Computed values

formula & case & theory & remark & result \\
\hline
fluorinated (-111) facet of m-HfO$_{2}$ carrying 18.3 F per nm² & one impact of a neutral 25 eV Ar atom, incidence angle 30° to the normal, impact parameters 1.02 Å (F, 1.2 Å above the top) and 1.97 Å (F, 1.0 Å above the top), 0 K, depth zero at the highest host atom, positive inward, negative outward & r²SCAN molecular dynamics & the total energy wasn't well conserved; one trajectory, not a mean & kinetic energy carried by the projectile 1.2 fs into the trajectory 25.01 eV; kinetic energy carried by the projectile 7.1 fs into the trajectory 25.00 eV; kinetic energy carried by the projectile 13 fs into the trajectory 24.85 eV; kinetic energy carried by the projectile 18.9 fs into the trajectory 23.73 eV; kinetic energy carried by the projectile 25 fs into the trajectory 18.54 eV; kinetic energy carried by the projectile 27.5 fs into the trajectory 15.48 eV \\
monolayer MoS$_{2}$ & one impact of a neutral 50 eV Ar atom, θ$_{i}$ = 75° from the normal, impact parameters b$_{1}$ = 1.74 Å and b$_{2}$ = 1.81 Å (both top-layer S), T$_{s}$ = 0 K, depth = 0 at the topmost host atom, negative above & r²SCAN molecular dynamics & one trajectory, not a mean & kinetic energy carried by the projectile 125.6 fs into the trajectory 46.74 eV \\
Cl/Si(100)-(2×1) (two Cl per dimer, one on each atom) & one impact of a neutral 25 eV Ne atom, incidence normal to the surface, impact site 0.1 Å from the uppermost Si atom, passing 0.75 Å from Cl sitting 1.9 Å above the top and 0.10 Å from Si sitting at the top, target at 0 K, depths relative to the host's topmost atom, positive down & r²SCAN molecular dynamics & one trajectory, not a mean & kinetic energy carried by the projectile 0.8 fs into the trajectory 24.99 eV; kinetic energy carried by the projectile 5 fs into the trajectory 24.86 eV; kinetic energy carried by the projectile 9.3 fs into the trajectory 23.32 eV; kinetic energy carried by the projectile 13.9 fs into the trajectory 14.60 eV; kinetic energy carried by the projectile 16.3 fs into the trajectory 9.46 eV; kinetic energy carried by the projectile 20.5 fs into the trajectory 8.60 eV \\
GaN(0001) with three Cl for every four top Ga atoms & one impact of a neutral 15 eV Ar atom, normally incident, offset 0.1 Å from the centre of the widest interatomic gap at the top, straight-line path 0.89 Å from the Ga 0.1 Å below the top and 0.96 Å from the N 0.7 Å below the top, T$_{s}$ = 0 K, depth positive into the host from its highest atom, negative above & r²SCAN molecular dynamics & one trajectory, not a mean & kinetic energy carried by the projectile 1.3 fs into the trajectory 15.03 eV; kinetic energy carried by the projectile 8.9 fs into the trajectory 14.92 eV; kinetic energy carried by the projectile 16.6 fs into the trajectory 14.24 eV; kinetic energy carried by the projectile 24.7 fs into the trajectory 12.26 eV; kinetic energy carried by the projectile 33.5 fs into the trajectory 9.61 eV; kinetic energy carried by the projectile 43.6 fs into the trajectory 7.26 eV \\
bare amorphous Al2O3 & one impact of a neutral 25 eV H atom, incident along the normal, aimed at a point 0.1 Å from the highest Al atom, on a line that passes 0.10 Å from Al 0.5 Å below the top and 1.69 Å from O at the top, slab at 0 K, depths below the host's highest atom, negative above it & r²SCAN molecular dynamics & one trajectory, not a mean; a learned potential made the glass & kinetic energy carried by the projectile 0.1 fs into the trajectory 25.05 eV; kinetic energy carried by the projectile 1 fs into the trajectory 25.13 eV; kinetic energy carried by the projectile 1.9 fs into the trajectory 25.24 eV; kinetic energy carried by the projectile 2.9 fs into the trajectory 23.38 eV; kinetic energy carried by the projectile 4.1 fs into the trajectory 0.57 eV; kinetic energy carried by the projectile 4.5 fs into the trajectory 4.13 eV \\
p(2×1)-O/Mo(110) with O at 0.5 ML in 3-fold hollow sites & one impact of a neutral 35 eV Ar atom, incident along the normal, on a line that passes 0.97 Å from Mo 0.1 Å below the top and 1.70 Å from Mo at the top, slab at 0 K, depths below the host's highest atom, negative above it & r²SCAN molecular dynamics & one trajectory, not a mean & kinetic energy carried by the projectile 29.4 fs into the trajectory 8.10 eV; kinetic energy carried by the projectile 41.7 fs into the trajectory 6.01 eV; kinetic energy carried by the projectile 53.3 fs into the trajectory 6.14 eV; kinetic energy carried by the projectile 64.6 fs into the trajectory 7.83 eV; kinetic energy carried by the projectile 85.3 fs into the trajectory 8.29 eV; kinetic energy carried by the projectile 95.6 fs into the trajectory 8.29 eV \\
rearranged amorphous SiO$_{2}$ with OH & one impact of a neutral 25 eV Ar atom, normal incidence, impact line 1.06 Å from an O atom 2.2 Å below the top and 1.50 Å from a Si atom 2.4 Å below the top, slab at 0 K, at peak force on the projectile & r²SCAN molecular dynamics & the total energy wasn't well conserved; one trajectory, not a mean; a learned potential made the glass & projectile's kinetic energy 14.64 eV \\
monolayer of WS2 & one impact of a neutral 25 eV Ar atom, incident along the normal, aimed at a point 0.1 Å from the middle of the widest gap between the top atoms, on a line that passes 1.73 Å from S at the top and 1.87 Å from S at the top, slab at 0 K, depths below the host's highest atom, negative above it & r²SCAN molecular dynamics & one trajectory, not a mean & kinetic energy carried by the projectile 80.7 fs into the trajectory 0.21 eV; kinetic energy carried by the projectile 164.4 fs into the trajectory 0.61 eV; kinetic energy carried by the projectile 195.8 fs into the trajectory 10.30 eV; kinetic energy carried by the projectile 204.8 fs into the trajectory 11.47 eV; kinetic energy carried by the projectile 222.1 fs into the trajectory 11.66 eV \\